Crystal, Symmetry, Case, Functional, Remark, Result
monoclinic hafnium(IV) oxide, "P21/c, No. 14", "titanium–silicon defect pair (Ti_Hf–Si_Hf), lowest-energy configuration for each charge state", DFT-r2SCAN, the supercell may bias an open shell's anisotropy; not checked against measurements, "∂E^f/∂ε_biax, (001) plane, tensile ε > 0, q = -1, E_F = VBM 156 meV/%; ∂E_form/∂ε for [100] uniaxial loading with free lateral relaxation, tensile strain positive, charge -1, Fermi energy at the VBM 1 meV/%"
corundum (aluminum(III) oxide), -, "nitrogen–chlorine defect pair (N_O–Cl_O), lowest-energy configuration for each charge state", DFT-HSE06, the supercell may bias an open shell's anisotropy; not checked against measurements, "∂E^f/∂ε_biax, (001) plane, tensile ε > 0, q = +1, E_F = VBM -262 meV/%; strain derivative of the defect formation energy for uniaxial stress along [100] (tensile strain positive), charge state +1, E_F at the VBM, minimum over defect orientations -100 meV/%; upper limit over orientations of the formation energy vs. tensile strain slope, uniaxial stress along [100], charge +1, Fermi energy at the valence band edge -76 meV/%"